First-principles data

Compound, Symmetry, System, Theory, Remark, Result
Cr₇Ge, Pm3̄, -, r2SCAN+SOC, -, density of states within about 0.2 eV of the Fermi energy 0.759 states/eV per atom
Sb₄GaN₄As, I4̄m2, -, GGA-PBEsol, doubtful, density of states within about 0.2 eV of the Fermi energy 0.344 states/eV per atom
A15 IrV₃, -, +1.5% [110]/[001] shear strain, optB88-vdW, doubtful, density of states within about 0.2 eV of the Fermi energy 0.758 states/eV per atom
Sn5Pb3Si2, Imm2, -, r²SCAN, -, density of states within about 0.2 eV of the Fermi energy 0.119 states/eV per atom
CoRh₂Ge, I4/mmm, lattice parameters set to Rh₂CoPb values, GGA-PBEsol, -, density of states within about 0.2 eV of the Fermi energy 1.215 states/eV per atom; average Fermi velocity 2.345 10⁵ m/s; electron spin polarization in an energy window around E_F -55.51 %; maximum atom-resolved spin moment 1.890 Bohr magnetons
ZrKTe₂, R3m, -, LDA, -, density of states within about 0.2 eV of the Fermi energy 0.499 states/eV per atom; average Fermi velocity 4.397 10⁵ m/s
BiIn₅Ag₂Ni₂, P3m1, ε_biax = +1.5% in the (0001) plane, AM05, doubtful, density of states within about 0.2 eV of the Fermi energy 0.478 states/eV per atom
NiPt₂Fe, P4/mmm, +4.5% [110]/[001] shear strain, GGA-PBEsol, -, density of states within about 0.2 eV of the Fermi energy 0.876 states/eV per atom; average Fermi velocity 3.285 10⁵ m/s; electron spin polarization in an energy window around E_F -52.76 %; maximum atom-resolved spin moment 3.165 Bohr magnetons; strain-induced change in total energy 11.11 meV/atom; tangential stress 5.943 GPa
YCrNi6, P4/mmm, -, N12, -, density of states within about 0.2 eV of the Fermi energy 0.749 states/eV per atom; electron spin polarization in an energy window around E_F 76.29 %; maximum atom-resolved spin moment 1.580 Bohr magnetons
TbPtP, F-43m, -, r²SCAN, -, density of states within about 0.2 eV of the Fermi energy 0.009 states/eV per atom; VRH shear modulus G 7.51 GPa; VRH Young's modulus 22.11 GPa; elastic stiffness coefficient c11 163.2 GPa; elastic stiffness coefficient c12 115.8 GPa; elastic stiffness coefficient c44 2.57 GPa
delta-AuSn, P63/mmc, +1% biaxial strain in the (0001) plane, LDA (VWN), -, density of states within about 0.2 eV of the Fermi energy 0.334 states/eV per atom; average Fermi velocity 11.44 10⁵ m/s
La2AgSi2, C2/m, -, GGA-PBEsol, -, density of states within about 0.2 eV of the Fermi energy 0.628 states/eV per atom
L1₁-ordered CuPt, -, ε_biax = +1.6% in the (101̄0) plane, BLYP, -, density of states within about 0.2 eV of the Fermi energy 0.464 states/eV per atom; average Fermi velocity 7.039 10⁵ m/s; strain-induced change in total energy 4.639 meV/atom; average in-plane stress (σ_xx + σ_yy)/2 (tensile > 0) 3.769 GPa
Al₂Ir₂La, I4/mmm, -, optB86b-vdW, -, density of states within about 0.2 eV of the Fermi energy 0.522 states/eV per atom
Al₃PtIr₂, Cmmm, -, LDA, "doubtful: the average over energy may be far from the value at the Fermi level itself, and can even change the other way", density of states within about 0.2 eV of the Fermi energy 0.194 states/eV per atom
scandium digermanide, Cmcm, -, HSE06, -, density of states within about 0.2 eV of the Fermi energy 0.307 states/eV per atom